Simulation summary

## hafnium silver boride (HfAgB) (Cmcm)
r²SCAN results
mean ε2 over 800–2500 nm (interband only, no Drude term): 18

## nickel cobalt telluride (NiCo2Te4) (C2/m)
r²SCAN results
N(E_F) with SOC: 0.37 per eV per atom

## ScTiFeCo intermetallic (F-43m)
r²SCAN results
heat of formation: -0.17 eV/atom

## CaLa2Ni6Pt3 intermetallic (R-3m)
r²SCAN results
NN Ni–Pt separation: 2.53 Å
NN La–Ni separation: 2.91 Å
NN Ca–Pt separation: 2.95 Å

## PtCu4Au intermetallic (Pmmm)
r²SCAN results
mean Bader effective charge Q_B of Pt: -0.58 e
mean Bader effective charge Q_B of Cu: 0.25 e
mean Bader effective charge Q_B of Au: -0.44 e

## W2(PO4)3 (R-3)
r2SCAN+U results
occupation n_5d per W atom: 3.4
occupied W 5d band center relative to the valence band maximum: -4.83 eV
occupation n_3p per P atom: 1.0
occupied P 3p band center relative to the valence band maximum: -7.15 eV
occupation n_2p per O atom: 5.0
occupied O 2p band center relative to the valence band maximum: -4.91 eV

## ScPdAg2 (Pmmn)
r²SCAN results
mean ε2 over 800–2500 nm (interband only, no Drude term): 26

## MnH10As4O16 (P-1)
r2SCAN+U+rVV10 results
formation energy relative to the convex hull: 18 meV per atom
ρ_calc: 3.16 g/cc

## bismuth magnesium vanadium oxide (BiMg2VO6) (Cmcm)
r2SCAN shifted to the HSE06 gap + SOC results
n (E ∥ a, λ = 589 nm): 2.08
n (E ∥ b, λ = 589 nm): 2.02
n_c(589 nm): 2.10

## cadmium rhodium sulfide (CdRh2S4) (Fd-3m)
HSE06 results
calculated E_gap: 1.94 eV

## neptunium antimonide (NpSb) (P4/mmm)
r2SCAN+rVV10 results
absorption cross section per particle volume (C_abs/V) for a small sphere immersed in water, 400 to 700 nm: 14 μm²/μm³
absorption cross section per particle volume (C_abs/V) for a small sphere immersed in water, 700 to 1350 nm: 6.5 μm²/μm³

## RaSrPb2O6 (Pmc21)
r²SCAN results
EFG V_zz (Ra): -16.2 ×10²¹ V/m²
EFG asymmetry parameter η at the Ra site: 0.99
EFG V_zz (Sr): -4.42 ×10²¹ V/m²
EFG asymmetry parameter η at the Sr site: 0.25
absolute value of eQV_zz/h at the strontium nucleus: 32.6 MHz
position of the highest-frequency peak in the strontium NQR spectrum: 5.40 MHz